{"compound": "NaAg2SbBr6", "space_group": "R3", "system": "neutral Na-on-Ag antisite (site 2 of 2), 30-atom cell, from the pure elements", "method": "DFT (PBEsol)", "defect formation energy [eV]": -2.5}
{"compound": "Al2GaAsSb2", "space_group": "No. 8", "system": "neutral Sb-on-Al antisite (next to 1 As and 3 Sb), 36-atom cell, from the pure elements", "method": "DFT (PBEsol)", "defect formation energy [eV]": 1.9}
{"compound": "AlInAsSb", "space_group": "No. 156", "system": "neutral Al-on-Sb antisite, 36-atom cell, from the pure elements", "method": "DFT-LDA", "remark": "doubtful: it includes the strain energy of another functional's geometry", "defect formation energy [eV]": 2.2}
{"compound": "GaNb2C", "space_group": "No. 166", "system": "neutral Nb-on-Ga antisite, 28-atom cell, from the pure elements", "method": "r2SCAN meta-GGA", "defect formation energy [eV]": -0.1}
{"compound": "RhHfAs", "space_group": "No. 62", "system": "neutral B interstitial, 24-atom cell, from the pure elements", "method": "DFT (PBEsol)", "defect formation energy [eV]": 2.6}
{"compound": "FePtPd2Ni12", "space_group": "Pmm2", "system": "neutral Ni vacancy (site 5 of 8), 32-atom cell, from the pure elements", "method": "DFT (PBEsol)", "defect formation energy [eV]": 1.2}
{"compound": "Rb2RhF6", "space_group": "P-3m1", "system": "neutral Rb vacancy, 27-atom cell, from the pure elements", "method": "PET-OMat-S (machine-learned potential)", "defect formation energy [eV]": 4.8}
{"compound": "Bi2SmO4Br", "space_group": "No. 123", "system": "neutral Br-on-Bi antisite, 32-atom cell, from the pure elements", "method": "DFT (PBEsol)", "defect formation energy [eV]": 4.0}
{"compound": "A15 AuZr3", "system": "neutral vacancy on the Au sublattice, 32-atom cell, Zr-rich", "method": "r2SCAN meta-GGA", "defect formation energy [eV]": 2.9}
{"compound": "V2AgNaO4F4", "space_group": "No. 13", "system": "neutral vacancy on the Ag sublattice, 48-atom cell, from the pure elements", "method": "DFT (PBEsol)", "defect formation energy [eV]": 1.2}
{"compound": "Sn2Al3CoLa3", "space_group": "No. 157", "system": "neutral vacancy on the Al sublattice, 27-atom cell, from the pure elements", "method": "HSE06 hybrid DFT", "remark": "doubtful: it includes the strain energy of another functional's geometry", "defect formation energy [eV]": 1.7}
{"compound": "NiAu4Cu2", "space_group": "I4/mmm", "system": "neutral Au-on-Ni antisite, 28-atom cell, from the pure elements", "method": "HSE06 hybrid DFT", "remark": "doubtful: it includes the strain energy of another functional's geometry", "defect formation energy [eV]": 0.0}
{"compound": "Ga2InRuSc4", "space_group": "No. 166", "system": "neutral In-on-Sc antisite (8-fold site), 32-atom cell, from the pure elements", "method": "DFT (PBEsol)", "defect formation energy [eV]": 1.6}
{"compound": "InRuNb6", "space_group": "No. 200", "system": "neutral Nb-on-Ru antisite, 32-atom cell, from the pure elements", "method": "rVV10", "remark": "doubtful: it includes the strain energy of another functional's geometry", "defect formation energy [eV]": 0.9}
{"compound": "Na2ZnO2", "space_group": "P21/c", "system": "neutral Na vacancy (site 2 of 2), 40-atom cell, from the pure elements", "method": "DFT (PBEsol)", "defect formation energy [eV]": 2.9}
{"compound": "TiNbSi4", "space_group": "C2/m", "system": "neutral Nb vacancy, 36-atom cell, from the pure elements", "method": "PET-OMat-S (machine-learned potential)", "defect formation energy [eV]": 2.4}